{"compound": "tetragonal SrRhBi2", "space_group": "P4/nmm, #129", "method": "r2SCAN+rVV10", "net magnetization [T]": 0.042, "spin polarization at the Fermi level [%]": 9}
{"compound": "tetragonal TiAgAu2", "space_group": "P4/mmm, #123", "method": "r²SCAN", "net magnetization [T]": 0.17, "spin polarization at the Fermi level [%]": 34}
{"compound": "rhombohedral UBi", "space_group": "R-3m, #166", "method": "r2SCAN+rVV10", "net magnetization [T]": 0.52, "spin polarization at the Fermi level [%]": 25}
{"compound": "orthorhombic Fe3Ni3Pt2", "space_group": "Pmmm, #47", "method": "r²SCAN", "net magnetization [T]": 1.45, "spin polarization at the Fermi level [%]": -44}
{"compound": "orthorhombic Nb12In3Sn", "space_group": "Pmmm, #47", "method": "r²SCAN", "net magnetization [T]": 0.082, "spin polarization at the Fermi level [%]": 13}
{"compound": "orthorhombic Ni(NO3)3", "space_group": "Ima2, #46", "method": "r2SCAN+U", "net magnetization [T]": 0.057, "spin polarization at the Fermi level [%]": 100}
{"compound": "Ti3Ir2Ge3", "space_group": "P-62m", "method": "r²SCAN", "net magnetization [T]": 0.037, "spin polarization at the Fermi level [%]": -1}
{"compound": "Tl2NiPu3O12", "space_group": "C2/m", "method": "r²SCAN", "net magnetization [T]": 0.23}
{"compound": "tetragonal MgTiZn2", "space_group": "P4/mmm, #123", "method": "r²SCAN", "net magnetization [T]": 0.18, "spin polarization at the Fermi level [%]": 3}
{"compound": "orthorhombic Lu2CoB6", "space_group": "Pbam, #55", "method": "r²SCAN", "net magnetization [T]": 0.16, "spin polarization at the Fermi level [%]": 61}
{"compound": "orthorhombic La5Sb2Te2", "space_group": "Cmce, #64", "method": "r2SCAN+rVV10", "net magnetization [T]": 0.039, "spin polarization at the Fermi level [%]": -27}
{"compound": "monoclinic Sr8As2N3", "space_group": "C2/m, #12", "method": "r2SCAN+rVV10", "net magnetization [T]": 0.027, "spin polarization at the Fermi level [%]": 57}